First-principles data

Task: estimate the HSE06 result for interstitial H near the interface of pseudomorphic Si0.75Ge0.25 on Si(001) (d = 8.3 Å from interface 1 into Si0.75Ge0.25, q = +1: 2 Si neighbours, q = -1: 1 Si neighbours) (remark: one site in one model; this method missed its lab check; includes rebonding).
Answer: configuration coordinate displacement ΔQ for the +1/-1 transition 5.4 amu^½ Å

Task: estimate the HISS result for Y_i in c-silicon (spin-polarized, total moment 2 μB at charge state +1 and 3 μB at charge state 0) (remark: the spin is unsure).
Answer: configuration coordinate displacement ΔQ for the +1/0 transition 0.77 amu^½ Å and maximum ionic displacement between the +1 and 0 charge states 0.04 angstrom

Q: What does HSE06 give for Ir_Si in alpha-quartz silicon dioxide (spin-polarized, total moment 2 μB at charge state -1 and 1 μB at charge state -2)?
A: The configuration coordinate displacement ΔQ for the -1/-2 transition is 3.35 amu^½ Å and the maximum ionic displacement between the -1 and -2 charge states is 0.43 angstrom.

Task: estimate the DD-r2SCAN result for Rh_i in monoclinic hafnia (spin-polarized, total moment 0 μB at charge state +3 and 1 μB at charge state +2).
Answer: configuration coordinate displacement ΔQ for the +3/+2 transition 4.17 amu^½ Å and maximum ionic displacement between the +3 and +2 charge states 0.49 angstrom

Task: estimate the r2SCAN result for Be_Al–V_Al in 2H-aluminum nitride (total spin moment of 1 μB in the +1 charge state and 0 μB in the 0 charge state, with a metastable structure in the +1 charge state) (remark: the same atoms are lower as another defect; may be a broken-symmetry spin state; the spin is unsure).
Answer: configuration coordinate displacement ΔQ for the +1/0 transition 1.74 amu^½ Å and maximum ionic displacement between the +1 and 0 charge states 0.38 angstrom

Q: What does HISS give for As_N in beta-silicon nitride (space group P6_3/m, hexagonal) (N site in a shell of 3 Si, mean radius 1.73 Å, charge states +2 and +1 with net moments of 0 μB and 1 μB respectively) (remark: one charge is never the lowest (negative U))?
A: The configuration coordinate displacement ΔQ for the +2/+1 transition is 4.43 amu^½ Å and the maximum ionic displacement between the +2 and +1 charge states is 0.46 angstrom.

Task: estimate the HSE06 result for interstitial-type O defect near the boundary of non-crystalline Al2O3 on non-crystalline InGaZnO4 (5.3 Å into the amorphous InGaZnO4 from interface 2, bonded to 1 Ga + 1 O + 1 Zn at charge +2, bonded to 1 Ga + 2 In at charge -2) (remark: one site in one model; a metastable level; the glass itself may hold the carrier; this method missed its lab check; includes rebonding).
Answer: configuration coordinate displacement ΔQ for the 0/-1 transition 13.5 amu^½ Å

Q: What does DD-r2SCAN give for V_Zr in monoclinic zirconium dioxide (total spin moment of 1 μB in the -1 charge state and 0 μB in the -2 charge state, with a metastable structure in the -1 charge state) (remark: one charge is never the lowest (negative U))?
A: The configuration coordinate displacement ΔQ for the -1/-2 transition is 3.66 amu^½ Å and the maximum ionic displacement between the -1 and -2 charge states is 0.41 angstrom.

Task: estimate the HSE06 result for Au_Ga in wurtzite gallium(III) nitride (spin-polarized, total moment 2 μB at charge state 0 and 1 μB at charge state -1).
Answer: configuration coordinate displacement ΔQ for the 0/-1 transition 2.52 amu^½ Å and maximum ionic displacement between the 0 and -1 charge states 0.15 angstrom

Task: estimate the HISS result for H_i in A-lanthana (spin-polarized, total moment 0 μB at charge state +1 and 1 μB at charge state 0) (remark: one charge is never the lowest (negative U)).
Answer: configuration coordinate displacement ΔQ for the +1/0 transition 2.89 amu^½ Å and maximum ionic displacement between the +1 and 0 charge states 0.12 angstrom

Q: What does r2SCAN give for Se on O's site in α-Al2O3 (space group R-3c) (net spin 1 μB at charge +5 and 0 μB at charge +4) (remark: it has rearranged away from the named sites; an unsure charge correction)?
A: The configuration coordinate displacement ΔQ for the +5/+4 transition is 2.46 amu^½ Å and the maximum ionic displacement between the +5 and +4 charge states is 0.23 angstrom.

Q: What does r2SCAN give for Tc on Ga's site in monoclinic Ga2O3 (on the Ga site with 6 O neighbours at a mean 2.00 Å, net spin 1 μB at charge +3 and 2 μB at charge +2, in a metastable form at charge +3) (remark: one charge would lose its carrier to a band)?
A: The configuration coordinate displacement ΔQ for the +3/+2 transition is 1.87 amu^½ Å and the maximum ionic displacement between the +3 and +2 charge states is 0.12 angstrom.